First-principles data

[HSE06] Cu3Au3Ta2Se8 (space group R3m, No. 160), element: Cu: average binding energy of interstitial Cu = -0.62 eV, volume increase of the Cu-filled structure relative to the unfilled host = 10.3 %, calculated Eg after Cu filling = 0.74 eV